Within r2SCAN+rVV10, tetragonal GaMg2AgSe4 (#121) is found to have a ΔHf of -1.0 eV atom⁻¹.
orthorhombic CdK2Te2 (#72) was studied in DD-r2SCANH with spin-orbit coupling, where its calculated band gap Eg equals 3.3 eV.
Within r2SCAN, against HSE06's band edges, Ag on Zn's site in Zn2Mo3O8 (P63mc) is found to have a donor ionization energy ΔED from the conduction band edge of 2.05 eV, an acceptor CTL w.r.t. VBM of 1.25 eV, a deepest defect energy level (above the VBM or below the CBM, whichever is closer) of 1.25 eV, a peak emission energy Eem of the defect of 1.30 eV and a classical capture barrier height in the configuration coordinate diagram of 1.17 eV.
an orthorhombic WVZr(011) slab (#74) was studied in the study of adsorption in HSE06+D4 (starting from r2SCAN's structures), where its HSE06-D4 Ead of H equals -0.87 eV.
ilmenite-type sodium metaniobate (treated as non-magnetic) was studied in r2SCAN+rVV10, where its theoretical density equals 4.32 g/cc and its atomisation energy per atom equals 6.06 eV atom⁻¹. Measurements on NaNbO3 (lueshite, Pbcm) find a density of 4.44 g/cm³.
Within r2SCAN+rVV10, trigonal TaTeS (#156) is found to have a ΔHf of -0.8 eV atom⁻¹.
The (10-10) surface of Pt3In2 (P63/mmc) (slab: large) was studied in RPBE, where its adsorption energy of CH3 calculated with the RPBE functional equals 0.60 eV.
hexagonal Zr2Ho3Sb3 (#193) was studied in r2SCAN+rVV10, where its theoretical density equals 8.82 g/cc, its signed distance to the hull of all other phases (positive above) equals 8 meV/atom and its density of states at the Fermi level equals 0.50 per eV per atom.